DFT results

Crystal & Case & Method & Remark & Result \\
\hline
gas-phase reaction In(CH3O)F2 + CH3OH → In(CH3O)2F + HF & - & collision-limit rate theory on PW6B95-D3(BJ)//ωB97X-D3(BJ) & the same calculation in ωB97M-V missed its lab check on rates; no saddle was found, and the real rate may be far lower & log10 of an upper limit on the rate constant (cm³ molecule⁻¹ s⁻¹) at 100 °C in the high-pressure limit -14.5; log10 of an upper limit on the rate constant (cm³ molecule⁻¹ s⁻¹) at 200 °C in the high-pressure limit -13.7; log10 of an upper limit on the rate constant (cm³ molecule⁻¹ s⁻¹) at 300 °C in the high-pressure limit -13.2; log10 of an upper limit on the rate constant (cm³ molecule⁻¹ s⁻¹) at 400 °C in the high-pressure limit -12.8 \\
niobium-doped α-Ga2O3 (R-3c), 3.12% Ga-site substitution, 1.3×10²¹ cm⁻³ & neutral dopants in a periodic supercell, undoped r2SCAN lattice parameters, without SOC & TASK on r2SCAN geometries & not checked against measurements & first moment of the majority-spin Nb d-derived conduction-band level, measured from the VBM 5.40 eV; minimum energy of the spin-majority Nb d level in the CB, measured from the valence band maximum 5.37 eV; top of the Nb d level in the majority-spin channel of the conduction band above the valence band maximum 5.44 eV; majority-channel occupation of the conduction-band Nb d level 0.0 %; Nb character of the majority spin Nb d-derived conduction-band level 78 % \\
amorphous In-Zn mixed oxide with a molar In-to-Zn ratio of 1:5 & Zn atom (neighbours O at 1.90, 1.90 and 1.91 Å; nearest metal Zn at 2.74 Å; 2.08 Å from the defect) at an O vacancy (charge +2; the missing O was bonded to 4 Zn; nearest metals Zn at 2.0 Å, Zn at 2.1 Å, Zn at 2.3 Å, Zn at 2.5 Å and Zn at 3.3 Å) & LAK on r2SCAN geometries & such values missed their lab check; a learned potential made the glass; includes a lasting rearrangement of the glass & nuclear quadrupole coupling constant C_Q of ⁶⁷Zn 53.0 MHz; asymmetry parameter η of the electric field gradient tensor 0.06 \\
aqueous-phase scission of the Si-N linkage of the cluster Si(NH2)(OH)2-NHSiH3 (model for Si3N4) by HO2⁻, keeping the anion's O-O bond unbroken & 3 extra explicit H2O, [etchant] = 1 M, associative pathway & B3LYP-D4/C-PCM & this method missed its lab check; a deeper minimum may come first, from which it would be higher; ωB97M-V's Si-N barriers are far below those from measured etch rates & Gibbs free energy at 25 °C of the upper point relative to the lower point (points taken from the ωB97M-V barrier) 49.4 kJ/mol \\